{"compound": "copper (Cu)", "space_group": "Fm-3m, No. 225", "system": "brittle cleavage along a (111) sheet of Cd solutes occupying Cu lattice sites, 4.52 Cd per nm² or 1 per 4 primitive cells of the plane, neutral cell, cut between atomic planes 2.06 Å apart, with Cd on the relaxed surface after cleaving", "method": "r2SCAN", "q_Bader(Cd) [e]": 0.22, "nearest Cd–Cu separation [Å]": 2.645, "vertical position of Cd with respect to the outermost host atom (positive outward) [Å]": 0.78}
{"compound": "rhodium metal (Rh)", "space_group": "Fm-3m, No. 225", "system": "Cd substituting for Rh at an intrinsic stacking fault (ISF) on (111)", "method": "r2SCAN", "QTAIM charge of Cd in the site adjacent to the fault plane [e]": 0.46, "nearest-neighbor distance of Cd on the site nearest the fault plane [Å]": 2.735, "cadmium Bader net charge away from the fault (bulk-like site) [e]": 0.46, "Cd nearest-neighbour distance far from the fault plane [Å]": 2.733, "relaxation volume Ω_rel in the bulk-like region distant from the fault [Å^3]": 4.8}
{"compound": "excess Cd atom in non-crystalline SiO2", "system": "charge 0, mean over cells", "method": "r2SCAN", "remark": "a learned potential made the glass", "Bader charge of Cd at the migration saddle point [e]": 0.16, "saddle-point net spin moment for migration [Bohr magnetons]": 0, "nearest-neighbor distance of Cd at the transition state of migration [Å]": 2.65, "strain energy of the glass at the transition state of migration [eV]": 0.52}
{"compound": "aluminum nitride (AlN)", "space_group": "P63mc, No. 186", "system": "Cd replacing Al at the I1 fault, (0001) plane,, charge -1", "method": "r2SCAN", "QTAIM charge of Cd in the site adjacent to the fault plane [e]": 0.96, "nearest-neighbor distance of Cd on the site nearest the fault plane [Å]": 2.164, "cadmium Bader net charge away from the fault (bulk-like site) [e]": 0.97, "Cd nearest-neighbour distance far from the fault plane [Å]": 2.163}
{"compound": "Co", "space_group": "P63/mmc", "system": "cleavage through a sheet of Cd on Co sites in the (0001) plane, 4.78 Cd per nm² or 1 per 4 primitive cells of the plane, neutral cell, cut between atomic planes 1.98 Å apart, with Cd in the crystal before cleaving", "method": "PBEsol", "q_Bader(Cd) [e]": 0.03, "nearest Cd–Co separation [Å]": 2.457, "μ(Cd) [Bohr magnetons]": 0.06, "elongation along the sheet normal [Å]": 0.22}
{"compound": "tantalum metal (Ta)", "space_group": "Im-3m, No. 229", "system": "Cd substituting for Ta at the unstable stacking fault for 1/2[1-11] slip on (110)", "method": "r2SCAN", "QTAIM charge of Cd in the site adjacent to the fault plane [e]": -0.70, "nearest-neighbor distance of Cd on the site nearest the fault plane [Å]": 2.894, "cadmium Bader net charge away from the fault (bulk-like site) [e]": -0.72, "Cd nearest-neighbour distance far from the fault plane [Å]": 2.936, "relaxation volume Ω_rel in the bulk-like region distant from the fault [Å^3]": 1.7}
{"compound": "gaseous dimethylcadmium (CdMe2)", "system": "Cd atom (bonded to 2 C), isolated molecule", "method": "r²SCAN on r²SCAN+rVV10 geometries", "ground-state Bader charge of Cd [e]": 0.69, "QTAIM charge of Cd in the presence of the core hole, including the hole's charge [e]": 1.29}
{"compound": "single Cd atom on unsupported monolayer hexagonal BN with a six-atom ring hole passivated by 6 H, one per rim atom", "system": "where it lands", "method": "r²SCAN+rVV10", "net atomic charge of Cd from Bader analysis [e]": 0.05, "Hirshfeld spin moment of Cd [Bohr magnetons]": 0.00, "total spin moment M_tot [Bohr magnetons]": 0, "closest Cd–H distance [Å]": 3.25, "closest Cd–B distance [Å]": 3.90}